First-principles data

When Pt2AsTe [R3m] is calculated with r²SCAN+rVV10, the plasma frequency is 5.97 eV, the rms Fermi velocity is 8.69 ×10⁵ m/s, the resistivity times mean free path is 12.6 ×10⁻¹⁶ Ω m², the lowest plasma frequency is 4.33 eV, the highest plasma frequency is 6.64 eV and the resistivity times mean free path along best axis is 10.4 ×10⁻¹⁶ Ω m².
We ran r²SCAN+rVV10 on CrNbS5 [P21/m] and found that its plasma frequency is 1.73 eV, its rms Fermi velocity is 3.02 ×10⁵ m/s, its resistivity times mean free path is 53.0 ×10⁻¹⁶ Ω m², its lowest plasma frequency is 0.62 eV, its highest plasma frequency is 2.72 eV and its resistivity times mean free path along best axis is 23.2 ×10⁻¹⁶ Ω m².
We ran r2SCAN on Ca₄Ni₃(CN)₂C [C2/m, monoclinic] and found that its plasma frequency is 1.67 eV, its rms Fermi velocity is 1.98 ×10⁵ m/s, its resistivity times mean free path is 38.7 ×10⁻¹⁶ Ω m², its lowest plasma frequency is 1.03 eV, its highest plasma frequency is 2.41 eV and its resistivity times mean free path along best axis is 20.2 ×10⁻¹⁶ Ω m².
We ran r2SCAN on Sc₆InSi₂ [Immm, orthorhombic] and found that its plasma frequency is 1.59 eV, its rms Fermi velocity is 1.78 ×10⁵ m/s, its resistivity times mean free path is 39.3 ×10⁻¹⁶ Ω m², its lowest plasma frequency is 1.42 eV, its highest plasma frequency is 1.88 eV and its resistivity times mean free path along best axis is 28.2 ×10⁻¹⁶ Ω m².
When Ca₄PdGe₃ [Pmm2, orthorhombic] is calculated with r2SCAN, the plasma frequency is 3.08 eV, the rms Fermi velocity is 3.96 ×10⁵ m/s, the resistivity times mean free path is 24.0 ×10⁻¹⁶ Ω m², the lowest plasma frequency is 1.69 eV, the highest plasma frequency is 4.45 eV and the resistivity times mean free path along best axis is 13.1 ×10⁻¹⁶ Ω m².
We ran r2SCAN on Ca2TiPt3Ge4 [P-4m2] and found that its plasma frequency is 3.58 eV, its rms Fermi velocity is 4.79 ×10⁵ m/s, its resistivity times mean free path is 19.3 ×10⁻¹⁶ Ω m², its lowest plasma frequency is 1.83 eV, its highest plasma frequency is 4.19 eV and its resistivity times mean free path along best axis is 14.4 ×10⁻¹⁶ Ω m².
When Nd₂AuP₃ [Pnma, orthorhombic] is calculated with r2SCAN, the plasma frequency is 1.37 eV, the rms Fermi velocity is 4.36 ×10⁵ m/s, the resistivity times mean free path is 118 ×10⁻¹⁶ Ω m², the lowest plasma frequency is 0.87 eV, the highest plasma frequency is 1.93 eV and the resistivity times mean free path along best axis is 66.0 ×10⁻¹⁶ Ω m².
We ran r2SCAN on Ni₃Ga [I4/mmm, tetragonal] and found that its plasma frequency is 5.07 eV, its rms Fermi velocity is 2.70 ×10⁵ m/s, its resistivity times mean free path is 8.09 ×10⁻¹⁶ Ω m², its lowest plasma frequency is 4.52 eV, its highest plasma frequency is 6.01 eV and its resistivity times mean free path along best axis is 6.59 ×10⁻¹⁶ Ω m².
When RhCu3 [Pm-3m] is calculated with r2SCAN, the plasma frequency is 5.08 eV, the rms Fermi velocity is 4.09 ×10⁵ m/s and the resistivity times mean free path is 8.24 ×10⁻¹⁶ Ω m².
We ran r2SCAN on HfTi₃Ni₂ [Cmcm, orthorhombic] and found that its plasma frequency is 2.42 eV, its rms Fermi velocity is 2.02 ×10⁵ m/s, its resistivity times mean free path is 19.0 ×10⁻¹⁶ Ω m², its lowest plasma frequency is 2.18 eV, its highest plasma frequency is 2.56 eV and its resistivity times mean free path along best axis is 17.1 ×10⁻¹⁶ Ω m².
When Ti₄CN₂ [Cmcm, orthorhombic] is calculated with r2SCAN, the plasma frequency is 2.32 eV, the rms Fermi velocity is 2.86 ×10⁵ m/s, the resistivity times mean free path is 27.8 ×10⁻¹⁶ Ω m², the lowest plasma frequency is 1.89 eV, the highest plasma frequency is 2.53 eV and the resistivity times mean free path along best axis is 22.0 ×10⁻¹⁶ Ω m².
We ran r2SCAN on Zr4SiN2 [Cmcm] and found that its plasma frequency is 2.87 eV, its rms Fermi velocity is 3.40 ×10⁵ m/s, its resistivity times mean free path is 21.9 ×10⁻¹⁶ Ω m², its lowest plasma frequency is 2.06 eV, its highest plasma frequency is 3.52 eV and its resistivity times mean free path along best axis is 15.4 ×10⁻¹⁶ Ω m².
We ran r2SCAN on Ca₂PtAu₂ [C2/m, monoclinic] and found that its plasma frequency is 3.71 eV, its rms Fermi velocity is 6.66 ×10⁵ m/s, its resistivity times mean free path is 25.1 ×10⁻¹⁶ Ω m², its lowest plasma frequency is 3.17 eV, its highest plasma frequency is 4.40 eV and its resistivity times mean free path along best axis is 18.8 ×10⁻¹⁶ Ω m².
We ran r2SCAN on Y2AuSn2 [C2/m] and found that its plasma frequency is 2.86 eV, its rms Fermi velocity is 3.47 ×10⁵ m/s, its resistivity times mean free path is 23.8 ×10⁻¹⁶ Ω m², its lowest plasma frequency is 2.46 eV, its highest plasma frequency is 3.30 eV and its resistivity times mean free path along best axis is 17.9 ×10⁻¹⁶ Ω m².
When La₂Cr₂Si₂N [C2/m, monoclinic] is calculated with r2SCAN, the plasma frequency is 1.63 eV, the rms Fermi velocity is 3.10 ×10⁵ m/s, the resistivity times mean free path is 57.9 ×10⁻¹⁶ Ω m², the lowest plasma frequency is 0.75 eV, the highest plasma frequency is 2.59 eV and the resistivity times mean free path along best axis is 23.0 ×10⁻¹⁶ Ω m².
We ran r2SCAN on Y₂CdGe₂ [P4/mbm, tetragonal] and found that its plasma frequency is 2.93 eV, its rms Fermi velocity is 5.18 ×10⁵ m/s, its resistivity times mean free path is 31.4 ×10⁻¹⁶ Ω m², its lowest plasma frequency is 2.68 eV, its highest plasma frequency is 3.38 eV and its resistivity times mean free path along best axis is 21.9 ×10⁻¹⁶ Ω m².